First-principles data

Task: estimate the r2SCAN result for double perovskite Ca2O6OsSc.
Answer: square root of the per-axis mean-square displacement (MSD) of Ca at 0 K 0.048 Å, square root of the per-axis mean-square displacement (MSD) of Sc at 0 K 0.039 Å, square root of the per-axis mean-square displacement (MSD) of Os at 0 K 0.025 Å and square root of the per-axis mean-square displacement (MSD) of O at 0 K 0.056 Å